Simulation summary

r2SCAN+D3(BJ) predicts that a (010) film of Al2BAs3 (about 11 Å thick (on the ordered crystal's own axes), with Sb for the outermost As) has a density of states within about 0.2 eV of the Fermi level of 0.148 states/eV per atom. PBEsol gives a (11-20)-oriented surface of hexagonal SbSc (P63/mmc) (10.2 Å thick layer) (remark: doubtful) a density of states within about 0.2 eV of the Fermi level of 0.399 states/eV per atom. PBEsol gives the (100) surface of Ir4Ni (I4/m) (14.9 Å film) a density of states within about 0.2 eV of the Fermi level of 1.283 states/eV per atom. BEEF-vdW gives a (010)-oriented surface of monoclinic CoGe4NiRu2 (Cm) (9.3 Å thick layer) a density of states within about 0.2 eV of the Fermi level of 0.578 states/eV per atom. PBEsol gives a (110)-cut slab of AgGaLaSc (≈13-Å-thick layer) a density of states within about 0.2 eV of the Fermi level of 0.949 states/eV per atom. HSE06 gives a (100)-oriented surface of monoclinic AsPt2SnSr (P21/m) (9.1 Å thick layer) a density of states within about 0.2 eV of the Fermi level of 0.402 states/eV per atom. r2SCAN predicts that a (10-10) film of Ti2ZnN (about 13 Å thick) has a density of states within about 0.2 eV of the Fermi level of 0.633 states/eV per atom. PBEsol gives a (101)-oriented surface of tetragonal Ga4TbTi2 (I4/mmm) (8.4 Å thick layer) a density of states within about 0.2 eV of the Fermi level of 1.762 states/eV per atom, a spin polarisation near the Fermi level of -51.18 % and a largest spin moment on one atom of 5.927 μB. r2SCAN predicts that a (101)-oriented surface of tetragonal FPRuSr (P4/nmm) (14.5 Å thick layer) has a density of states within about 0.2 eV of the Fermi level of 0.245 states/eV per atom. v2-sregTM predicts that a (11-20)-oriented surface of rhombohedral AgBaF6 (R-3m) (3.8 Å thick layer) has a density of states within about 0.2 eV of the Fermi level of 0.309 states/eV per atom. r2SCAN+SOC gives a (110)-oriented surface of cubic CoFeGaTi (F-43m) (4.1 Å thick layer) (remark: doubtful) a density of states within about 0.2 eV of the Fermi level of 0.782 states/eV per atom, a largest spin moment on one atom of 2.321 μB and a largest orbital moment on one atom, in size of 0.059 μB. r2SCAN predicts that a (100)-oriented surface of monoclinic ordered Hf0.4Zr0.6C (C2/m) (9.5 Å thick layer) has a density of states within about 0.2 eV of the Fermi level of 0.447 states/eV per atom. optPBE-vdW predicts that orthorhombic Ba2Cu3O5 (Cmmm) has a density of states within about 0.2 eV of the Fermi level of 0.337 states/eV per atom. r2SCAN+SOC predicts that a (101)-oriented surface of tetragonal Ir3Ru2Zn (P4/mmm) (13.1 Å thick layer) has a density of states within about 0.2 eV of the Fermi level of 0.883 states/eV per atom. LDA gives a (100)-oriented surface of orthorhombic Co2Ga5La (Immm) (6.0 Å thick layer) a density of states within about 0.2 eV of the Fermi level of 0.842 states/eV per atom. HSE06 gives a (101)-oriented surface of tetragonal Cu4Pd5W (P4/mmm) (11.0 Å thick layer) a density of states within about 0.2 eV of the Fermi level of 0.334 states/eV per atom.